DFT results

Within r²SCAN, tetragonal RhLaP (#109) is found to have an intraband plasma frequency of 3.20 eV, an rms band velocity at the Fermi level of 4.05 ×10⁵ m/s, a ρλ of 20.2 ×10⁻¹⁶ Ω m², a smallest principal plasma frequency of 2.64 eV, a maximum plasma frequency of 3.44 eV and an electrical resistivity times electron mean free path (ρ·λ) for transport along the best axis of 17.5 ×10⁻¹⁶ Ω m².
CaAu4Al4 (P42/nmc) was studied in r²SCAN, where its intraband plasma frequency equals 4.70 eV, its rms band velocity at the Fermi level equals 7.12 ×10⁵ m/s, its ρλ equals 16.7 ×10⁻¹⁶ Ω m², its smallest principal plasma frequency equals 3.37 eV, its maximum plasma frequency equals 5.24 eV and its electrical resistivity times electron mean free path (ρ·λ) for transport along the best axis equals 13.6 ×10⁻¹⁶ Ω m².